Calculated properties

the hcp Ru Σ7 (21-30)[0001] symmetric tilt GB with Cu at the boundary (1.64 solute atoms/nm²) was studied in r²SCAN (remark: this method missed its lab check), where its segregation energy from its most stable site in bulk Ru (negative if bound) (most stable site) equals -0.68 eV.